First-principles data

KNaSiF6 [R3] by DFT-r2SCAN → formation energy -3.3 eV per atom